Simulation summary

- hexagonal tungsten molybdenum nitride WMoN2 (No. 194), neutral W-site vacancy, 32-atom supercell: DFT (PBEsol) density of states within about 0.4 eV of the Fermi level 0.366 states/eV per atom
- cubic BaSrZrTiO6 (No. 216): PBE+U electron effective mass 0.69 electron masses